Li2CuAs (F-43m) by r2SCAN+rVV10 -> total magnetic moment per atom 0.00 μB/atom
Li2Zn2Ge (I41/amd) by PBE -> total magnetic moment per atom 0.00 μB/atom
ZnZrN2 (P-3m1) by r2SCAN+D4 -> total magnetic moment per atom 0.00 μB/atom
YTiO3Cl (C2/m) by r2SCAN -> total magnetic moment per atom 0.00 μB/atom